{"compound": "Lu4SnSiS2", "space_group": "I-4m2", "method": "DFT-HSE06", "calculated band gap [eV]": 0.00}
{"compound": "Hg4 S1 Se2 Te1", "space_group": "I-42m, tetragonal", "method": "Stillinger-Weber (force field)", "arithmetic mean of the Voigt and Reuss shear moduli [GPa]": 18.43, "isotropic Young's modulus in the Voigt–Reuss–Hill (VRH) scheme [GPa]": 49.50, "maximum zone-centre vibrational frequency of the computational cell [cm-1]": 332.1, "energy per atom referenced to the P-4m2 atomic arrangement [meV atom⁻¹]": -0.494, "VRH Poisson's ratio": 0.343, "polycrystalline longitudinal elastic wave velocity vl [km/s]": 3.082}